An aluminum dopant on a silicon site next to an aluminum dopant on a silicon site in 4H-carborundum (both defect sites at hexagonal (h) Si positions, net magnetization 1 μB in charge state -1 and 0 μB in charge state -2) was studied in DFT-HSE06 (remark: the pair isn't bound at some charges; such barriers missed their lab check, and real ones can be far lower), where its classical e⁻ capture barrier (CCD curve crossing, q_initial = -1) equals 1.96 eV and its Eb (Marcus), hole capture, q = -2 equals 0.20 eV.
Within PBEsol on r2SCAN geometries, an extra Ni atom in organosilicate glass (SiCOH) with one methyl group to three Si (net charge -1, Fermi energy at midgap, cell average over ground-state sites) (remark: not checked against measurements; the glass is a bond-switching model) is found to have a solution energy referenced to bulk Ni of 5.24 eV and a solution energy relative to a free Ni atom of -0.22 eV.